Computed values

Formula & Space group & Method & Result \\
\hline
LiAgAl2Te4 & I-4 & r²SCAN+rVV10 & bulk modulus B$_0$ 40 GPa \\
TaRhGe & Pnma & r2SCAN & CIELAB lightness L* 78; redness (a*) -2; b* coordinate in CIELAB colour space 4; chroma C* 4 \\
PdAuZnAl & F-43m & r2SCAN & dip position in the reflection spectrum 530 nm; reflectance at the dip 18 % \\
MgMn4P2 & Cmmm & r2SCAN & unscreened free-carrier plasma energy ħω_p 2.10 eV; smallest principal value of unscreened ħω_p 0.69 eV; lowest plasmon energy ħω_pl 18.12 eV; absorptance averaged over the solar spectrum in the opaque limit 50 %; light transmittance τ$_v$ of a 10 nm layer 30 %; spectral width of the hyperbolic regime 0.00 eV \\
I2BrCl & Cmc21 & r²SCAN+rVV10 shifted to the HSE06 gap & refractive index n$_a$ at 589 nm 1.71; refractive index n along [010] at λ = 589 nm 2.70; n (E ∥ c, λ = 589 nm) 3.28 \\
Y$_2$AuZn$_{16}$ & R3m & r2SCAN & unscreened plasma frequency 3.82 eV; RMS Fermi velocity 5.85 ×10⁵ m/s; λ × ρ$_0$ 21.4 ×10⁻¹⁶ Ω m²; plasma frequency along the direction where it is lowest 3.69 eV; maximum plasma frequency 3.89 eV; ρλ product along the best axis 20.1 ×10⁻¹⁶ Ω m² \\
ordered SrIn$_{1.5}$Al$_{0.5}$ & P3m1 & r2SCAN & elastic stiffness C11 89.7 GPa; elastic stiffness C12 30.2 GPa; elastic stiffness C13 20.2 GPa; elastic stiffness C33 59.1 GPa; elastic stiffness C44 43.1 GPa; elastic stiffness C14 3.1 GPa \\
Mg$_2$In$_2$Sn$_3$ & Cmmm & r2SCAN & N_5s(E$_F$) of In in states/(eV·In atom) 0.097; N_5p(E$_F$) of In in states/(eV·In atom) 0.42; N_5s(E$_F$) of Sn in states/(eV·Sn atom) 0.079; N_5p(E$_F$) of Sn in states/(eV·Sn atom) 0.44 \\